Calculations on Rh incorporated on the Si sublattice in InSiTe3 [P-31m, No. 162] (substitution level 1/6) with PBEsol (remark: doubtful) yield a total spin magnetic moment of the cell of 0.000 μB and a maximum atom-resolved spin moment of 0.000 μB.
Calculations on Ge incorporated on the P sublattice in strontium borophosphate (SrBPO5) [P31, No. 144] (substitution level 1/9) with PBEsol (remark: doubtful: the cell isn't fully relaxed) yield a total spin magnetic moment of the cell of 0.994 μB and a maximum atom-resolved spin moment of 0.140 μB.
Calculations on a neutral native N interstitial in AlIn3Sc2N6 [Cm, No. 8] (calculated in a cell of 24 atoms) with r2SCAN yield a total spin magnetic moment of the cell of 1 μB and a maximum atom-resolved spin moment of 0.263 μB.
With PBEsol, we obtain for La substituting for Sr (site 2 of 2) in Sr8AuAs5 [I-4] (1 in 16) a total spin magnetic moment of the cell of 1 μB.
With r²SCAN+rVV10, we obtain for V substituting for Nb (site 1 of 2) in Nb2WMoSe8 [P3m1] (1 in 8) (remark: doubtful: two programs disagree under rVV10) a total spin magnetic moment of the cell of 5.578 μB.
Calculations on a neutral vacant Ga site in Al2GaInN4 [P-42c, No. 112] (calculated in a cell of 32 atoms) with r²SCAN+rVV10 yield a total spin magnetic moment of the cell of 1 μB and a maximum atom-resolved spin moment of 0.206 μB.
Calculations on Mg incorporated on the Si sublattice in tribarium silicate (Ba3SiO5) [I4/mcm, No. 140] (substitution level 1/4) with HSE06 yield a total spin magnetic moment of the cell of 2 μB and a maximum atom-resolved spin moment of 0.277 μB.
Calculations on a neutral Lu vacancy in LuVNO [P4/mmm] (32-atom cell) with PBEsol yield a total spin magnetic moment of the cell of 3.03 μB and a maximum atom-resolved spin moment of 1.845 μB.